formula & system & functional & average length of the bonds undergoing the stretching vibration [Å] \\
\hline
β-Si3N4(0001) surface terminated with 6.0 NH2 and 6.0 NH per nm² & band of the symmetric N-H stretch of weakly hydrogen-bonded NH2 bonded to Hf and Si (one mode per cell) at the reacting site before the step N-H* + N-HfCl3* → (N)2HfCl2* + HCl (earlier: HfCl4 binds at N-H and loses Cl as HCl), 1.5 nm² cell & rev-vdW-DF2 & 1.024 \\